Simulation summary

- NiSiGe in F-43m: PBEsol+DMFT largest lasting moment of a d shell in the paramagnet 0.034 μB, largest instantaneous moment of a d shell 0.985 μB, mass enhancement of the quasiparticles 1.083
- LaKGeF6 in P3, #143: DFT-r2SCAN lowest optical phonon at the zone centre (negative if imaginary) 40.38 cm⁻¹, mean electronic relative permittivity 2.526, long-wavelength refractive index (mean over directions) 1.589, birefringence (extraordinary less ordinary index) 0.025
- ZnCd5 in P-6m2, #187, at the lattice parameters of Mg5Zn: DFT-HSE06 calculated band gap 0.00 eV
- Be4Cd2S3Se3 in P3m1, #156: PBEsol+D3(BJ) mean electron mass 0.25 electron masses